Calculated properties

orthorhombic PbV₅ in Cmmm
functional: hybrid DFT (HSE06)
density of states within about 0.2 eV of the Fermi level: 0.552 states/eV per atom